Calculated properties

1. Ta3NbN5 in No. 8: MS1 (remark: doubtful: it includes the strain energy of another functional's geometry) E_f -1.0 eV per atom
2. AgZnTe2 in No. 122, (110) surface plane, slab thickness = 8.8 Å: hybrid DFT (HSE06) density of states within about 0.2 eV of the Fermi energy 0.425 states/eV per atom
3. Sc4TiAs5 in I4/m, neutral As vacancy (next to 4 Sc and 2 Ti), 40-atom cell, from the pure elements: DFT (r2SCAN) formation energy E_f 3.2 eV
4. LiCuGa2Se4 in No. 121, Si atom occupying a Ga lattice site, 1 in every 10 substituted: PBEsol+D3(BJ) (remark: doubtful: it includes the strain energy of another functional's geometry) ΔE_sub 1.6 eV
5. Cd2OSe in No. 36, (110) surface plane, slab thickness = 7.2 Å: hybrid DFT (HSE06) (remark: doubtful: the cells may differ in a second way, such as a distortion that only some of them made, so their differences needn't come from the stated change) electron affinity χ 4.3 eV
6. Y3Zn2Ga in No. 164, (11-20) surface plane, slab thickness = 10.0 Å: DFT-PBEsol density of states within about 0.2 eV of the Fermi energy 1.024 states/eV per atom
7. ordered Sn0.75Ge0.25O2 in No. 8, neutral Sn vacancy defect (site 2 of 3), 36-atom supercell: r²SCAN+D3(BJ) total magnetization of the cell 4 μ_B, largest atomic spin magnetic moment 0.786 μ_B
8. LaRhNiSnSb in No. 129, (100) surface plane, slab thickness = 8.8 Å: DFT (r2SCAN) average nearest-neighbor distance 2.663 Å, z_max − z_min of the slab's atomic positions 7.056 Å, minimum atomic pair distance r_min 2.449 Å
9. GeSiC in No. 1, neutral Si-on-Ge antisite defect (site 4 of 4), 48-atom supercell: DFT-PBEsol density of states within about 0.4 eV of the Fermi energy 0.155 states/eV per atom
10. UCuSb2 in No. 129: DFT (r2SCAN) density of states within about 0.4 eV of the Fermi energy 0.814 states/eV per atom, degree of spin polarisation around E_F 75.82 %, largest atomic spin magnetic moment 2.460 μ_B
11. MgCdZn8Te10 in P1, neutral Te vacancy (site 6 of 10), 40-atom cell, from the pure elements: DFT (r2SCAN) formation energy E_f 3.5 eV
12. CuIn2Se3Cl in No. 8, (010) surface plane, slab thickness = 10.2 Å: DFT (r2SCAN) electron affinity χ 4.5 eV